First-principles data

## Co4GaMn2Si (10-11) (space group R-3m), a half layer of Ga termination above Co
r²SCAN results
tensile surface stress averaged over directions: 1.9 N/m

## BaMg2Bi2 (space group I4/mmm), (103) surface, ending in Mg over Bi
r2SCAN+rVV10 results
tensile surface stress averaged over directions: 0.7 N/m

## Rb2NaMoF6 (space group Fm-3m), (100) surface, ending in half a plane of Rb over F
r2SCAN+U results
tensile surface stress averaged over directions: 0.5 N/m

## NSi3Zr5 (11-22) (space group P6_3/mcm), Si termination above 2 Zr
r²SCAN results
tensile surface stress averaged over directions: 1.7 N/m

## Be13Gd (100) (space group Fm-3c), a half layer of Gd termination above 2 Be
r²SCAN results
tensile surface stress averaged over directions: 1.5 N/m

## BiO4Zr (01-1) (space group P-1), O termination above O and O
r²SCAN results
tensile surface stress averaged over directions: 0.3 N/m

## tricalcium diarsenide (Ca3As2) (space group P-3m1), (10-11) facet, Ca termination above As
r2SCAN+rVV10 results
tensile surface stress averaged over directions: 1.1 N/m

## Ca5P8 (010) (space group C2/m), Ca termination above Ca and 2 P
r²SCAN results
tensile surface stress averaged over directions: 0.3 N/m

## BaCuSn2 (110) (space group Cmcm), Ba termination above Sn
r²SCAN results
tensile surface stress averaged over directions: 0.8 N/m

## Cu4Se3Tl (001) (space group P4/mmm), a half layer of Tl termination above Se
r²SCAN results
tensile surface stress averaged over directions: 0.0 N/m

## titanium monosulphide (TiS) (space group P-6m2), (0001) facet, a half layer of S termination above Ti
r²SCAN results
tensile surface stress averaged over directions: 1.5 N/m

## FeSi-type AlPt (110), Al termination above AlPt
r²SCAN results
tensile surface stress averaged over directions: 2.1 N/m

## LaOs4B4 (space group P42/n), (110) surface, ending in half a plane of La over B
r²SCAN results
tensile surface stress averaged over directions: 0.5 N/m

## Zr3Fe2Si3 (space group Cmcm), (010) surface, ending in 2 Zr over 2 Si
r²SCAN results
tensile surface stress averaged over directions: 1.0 N/m

## BeCdTe2 (110) (space group Pmc2_1), CdBeTe termination above Te
r2SCAN+rVV10 results
tensile surface stress averaged over directions: 0.3 N/m

## SrLaAuTe2S (space group Cmcm), (130) surface, ending in Au over S
r2SCAN+rVV10 results
tensile surface stress averaged over directions: 0.3 N/m

## niobium tetratelluride (NbTe4) (space group P4/ncc), (100) facet, 2 Te termination above Te
r2SCAN+rVV10 results
tensile surface stress averaged over directions: -0.1 N/m

## Mg6Ir (space group Cmcm), (111) surface, ending in Mg over Mg, Mg, Mg and Ir
r²SCAN results
tensile surface stress averaged over directions: 0.5 N/m

## Cu2HgS2Se2Sn (001) (space group C2), a half layer of Hg termination above Se
r²SCAN results
tensile surface stress averaged over directions: 0.1 N/m

## MnPZr (210) (space group Pnma), P termination above Zr
r²SCAN results
tensile surface stress averaged over directions: 0.4 N/m

## CoDySn (101) (space group Pnma), DySn termination above Dy
r²SCAN results
tensile surface stress averaged over directions: 1.1 N/m

## Ge6Mn6Zr (0001) (space group P6/mmm), a half layer of Ge termination above Ge
r²SCAN results
tensile surface stress averaged over directions: 0.7 N/m

## molybdenum tetraphosphide (MoP4) (space group C2/c), (001) facet, 2 P termination above Mo
r²SCAN results
tensile surface stress averaged over directions: 1.0 N/m

## Cd3Dy (001) (space group Cmcm), Cd3Dy termination above Cd3Dy
r²SCAN results
tensile surface stress averaged over directions: 1.8 N/m

## tetragonal perovskite O3SnTi (210) (space group P4mm), a half layer of SnO termination above TiO2
r²SCAN results
tensile surface stress averaged over directions: 0.6 N/m

## TiTaO4 (space group Cmmm), (100) surface, ending in O over TiTaO2
r²SCAN results
tensile surface stress averaged over directions: 3.9 N/m

## O5Ru2 (001) (space group C2/c), O termination above O and Ru
r²SCAN results
tensile surface stress averaged over directions: -0.7 N/m

## HfTi4N4 (space group I4/m), (001) surface, ending in HfTi4N4 over HfTi4N4
r²SCAN results
tensile surface stress averaged over directions: 4.7 N/m

## Co3W (100) (space group Pmmn), Co3W termination above Co3W
r²SCAN results
tensile surface stress averaged over directions: 2.3 N/m

## As3La6PS2 (100) (space group C2/m), La2AsS termination above La2AsP
r2SCAN+rVV10 results
tensile surface stress averaged over directions: 1.1 N/m

## CsCl-type LaHg (space group Pm-3m), (111) surface, ending in half a plane of Hg over La
r²SCAN results
tensile surface stress averaged over directions: 1.1 N/m

## Hg2Cd2ZnTe5 (space group I-4m2), (100) surface, ending in Hg2Cd2ZnTe5 over Hg2Cd2ZnTe5
r2SCAN+rVV10 results
tensile surface stress averaged over directions: 0.4 N/m